We ran PET-OMat-S (machine-learned potential) on CaCdB4H16 [#35] and found that its lowest zone-centre optic mode frequency (negative when imaginary) is -86.90 cm-1.

We ran r2SCAN meta-GGA on a 2D form of GaSe (+1.5% uniaxial strain along a shortest lattice vector) and found that its lowest zone-centre optic mode frequency (negative when imaginary) is 55.77 cm-1.